compound  symmetry  theory  remark  result
Ga₂Ti₄CO  P3̄m1  r²SCAN  metallic, and in good metals electrons carry most of the heat  B/G 1.52; P-wave velocity VP 7.28 km s⁻¹; transverse acoustic velocity 4.31 km s⁻¹; mean acoustic wave velocity 4.78 km s⁻¹; Debye temperature TD 602 K; theoretical minimum κL 1.6 W/(m·K)
InZnAu  F4̄3m  r²SCAN  -  N(EF) 0.33 per eV per atom
SnInBr₃  R3̄  r2SCAN+rVV10  -  formation energy per atom -0.76 eV/atom
TlCeCu2F8  I422  r2SCAN+U  -  mean Tl Bader volume 27.5 Å³; mean Ce Bader volume 16.5 Å³; mean Cu Bader volume 11.8 Å³; mean F Bader volume 14.4 Å³
Co₂PbCs₃F₉  P3̄m1  HSE  -  computed energy band gap 5.14 eV
La₃B₄  Immm  r²SCAN  -  N(EF) 0.53 per eV per atom
GaCo₃La₃  Cmcm  r²SCAN  -  formation energy per atom -0.15 eV/atom
RuNb₂Ta  F4̄3m  r²SCAN  -  ε2 at 0.5 eV excluding the intraband (Drude) term 67; ε2 at 0.75 eV excluding the intraband (Drude) term 70; ε2 at 1 eV excluding the intraband (Drude) term 63; ε2 at 1.25 eV excluding the intraband (Drude) term 61; ε2 at 1.5 eV excluding the intraband (Drude) term 46; ε2 at 2 eV excluding the intraband (Drude) term 29
HgCu₂GeSe₂S₂  Fmm2  r²SCAN  -  B/G 2.64; P-wave velocity VP 4.15 km s⁻¹; transverse acoustic velocity 2.08 km s⁻¹; mean acoustic wave velocity 2.33 km s⁻¹; Debye temperature TD 250 K; theoretical minimum κL 0.60 W/(m·K)
NiAu3Bi8  R-3  r2SCAN+rVV10  -  volume-normalised absorption cross-section of a small spherical particle in water over 400–700 nm 11 μm²/μm³; volume-normalised absorption cross-section of a small spherical particle in water over 700–1350 nm 2.9 μm²/μm³
RhZnCa₂O₅  Cmc2₁  r²SCAN  -  plasma frequency ωp 0.60 eV; root mean square (RMS) electron velocity on the Fermi surface 1.04 ×10⁵ m/s; product of resistivity and mean free path 153 ×10⁻¹⁶ Ω m²; smallest principal plasma frequency 0.21 eV; largest principal value of ωp 0.85 eV; figure of merit ρλ along the optimal transport axis 75.1 ×10⁻¹⁶ Ω m²
Hf2Fe3Ir  P63/mmc  r²SCAN  -  Fermi-level DOS including spin-orbit effects 0.58 per eV per atom; E_coh with spin-orbit coupling 5.83 eV/atom